Computed values

AlBa2O6Sb (Fm-3m), (111)-oriented surface, terminated by a half-occupied layer of Al over BaO3 / DFT-r2SCAN / surface energy: 1.38 J/m2